Computed values

BiYO2Te in I4mm by PBE+D3(BJ) → lowest optical phonon at the zone centre (negative if imaginary) 63.84 cm⁻¹, mean electronic relative permittivity 11.21
trigonal InGaSb2 in P3m1, (0001)-plane biaxial strain: -2% by PBEsol → lowest optical phonon at the zone centre (negative if imaginary) 27.92 cm⁻¹
monoclinic InNbO4 in P2/c by PBEsol → lowest optical phonon at the zone centre (negative if imaginary) 115.9 cm⁻¹, mean electronic relative permittivity 5.295, long-wavelength refractive index (mean over directions) 2.301
full-Heusler MnRh2Ti by PBEsol → lowest optical phonon at the zone centre (negative if imaginary) 188.3 cm⁻¹
tetragonal MgZnO2 in P4/mmm, (001)-plane biaxial strain: +1.5% by rigid-ion Morse (force field) → lowest optical phonon at the zone centre (negative if imaginary) 185.6 cm⁻¹
orthorhombic GeSnO3 in Amm2 by SevenNet-0 (machine-learned potential) → lowest optical phonon at the zone centre (negative if imaginary) -224.2 cm⁻¹
tetragonal MgSc2O4 in I4/mmm by MACE-MPA-0 (machine-learned potential) → lowest optical phonon at the zone centre (negative if imaginary) -190.1 cm⁻¹
trigonal ScGaSb2 in P3m1, same cell size and shape as AlGaSb2 by PET-OMAD-S (machine-learned potential) → lowest optical phonon at the zone centre (negative if imaginary) -28.83 cm⁻¹
2H-AlP, (11-20)-plane biaxial strain: -2.4% by WC → lowest optical phonon at the zone centre (negative if imaginary) 89.27 cm⁻¹
monoclinic ZrNb3Si4 in Pm by PET-OMat-S (machine-learned potential) → lowest optical phonon at the zone centre (negative if imaginary) 154.2 cm⁻¹
monoclinic Ga3AlAs2Sb2 in Cm by PBEsol → lowest optical phonon at the zone centre (negative if imaginary) 47.01 cm⁻¹
Ga6AlN7 in C2/m by SevenNet-l3i5 (machine-learned potential) → lowest optical phonon at the zone centre (negative if imaginary) 83.86 cm⁻¹
rhombohedral ScInN2 in R-3m, (0001)-plane biaxial strain: +1.6% by PBEsol → lowest optical phonon at the zone centre (negative if imaginary) 127.3 cm⁻¹, mean electronic relative permittivity 9.320, long-wavelength refractive index (mean over directions) 3.053
α-quartz SiO2 in P3121, (0001)-plane biaxial strain: -2% by PET-OMat-S+D3(BJ) (machine-learned potential) → lowest optical phonon at the zone centre (negative if imaginary) 133.4 cm⁻¹
orthorhombic SiGe in Pmma, under 1.5 GPa pressure by SevenNet-l3i5 (machine-learned potential) → lowest optical phonon at the zone centre (negative if imaginary) 114.8 cm⁻¹
tetragonal TiNiAl2 in I4/mmm by PBE → lowest optical phonon at the zone centre (negative if imaginary) 141.6 cm⁻¹
tetragonal AgO in P42/mmc, (001) in-plane biaxial strain of +1.5%, no out-of-plane cell relaxation by PBEsol → lowest optical phonon at the zone centre (negative if imaginary) 121.3 cm⁻¹
trigonal AlBN2 in P3m1, under 5 GPa pressure by PBE → lowest optical phonon at the zone centre (negative if imaginary) 158.6 cm⁻¹, mean electronic relative permittivity 4.798
PbI2, 2D sheet by r2SCAN → lowest optical phonon at the zone centre (negative if imaginary) 57.76 cm⁻¹
tetragonal Al2NP in P-4m2 by RPBE → lowest optical phonon at the zone centre (negative if imaginary) 207.8 cm⁻¹
tetragonal Ca3Zr3Sn2C2 in P-4m2 by PET-MAD-S 1.6 (machine-learned potential) → lowest optical phonon at the zone centre (negative if imaginary) -116.6 cm⁻¹
Sc3SbSe3Te3 in Pm by PBE+D3(BJ) → lowest optical phonon at the zone centre (negative if imaginary) 57.25 cm⁻¹
tetragonal HgZn in P4/mmm by r2SCAN → lowest optical phonon at the zone centre (negative if imaginary) 49.69 cm⁻¹
cubic Mg2SiO4 in Fd-3m by r²SCAN+D4 → lowest optical phonon at the zone centre (negative if imaginary) 209.4 cm⁻¹